Formula & Space group & Case & Theory & Result \\
\hline
rhombohedral SnCdCl$_{6}$ & R$\bar{3}$, no. 148 & (10$\bar{1}$0) face, 9.0-Å-thick slab & revTPSS & electron affinity χ 5.76 eV \\
Sc3AuGa2 & P4/mmm & (110) surface, 7.2 Å film & r2SCAN & surface energy γ 1.23 J/m² \\
tetragonal Sn$_{2}$IrRhBa & P4/nmm, no. 129 & Ag$_\text{Rh}$, 25% Ag-doped & HSE06 & electronic DOS in a window of about ±0.4 eV centered on the Fermi energy 0.544 states/eV per atom \\
monoclinic Rh$_{2}$CrTe$_{4}$ & C2/m, no. 12 & (001) face, 17.8-Å-thick slab & LDA & electronic DOS in a window of about ±0.2 eV centered on the Fermi energy 0.791 states/eV per atom; degree of spin polarisation around E$_{F}$ -2.22 %; largest on-site spin moment 2.405 μ_B \\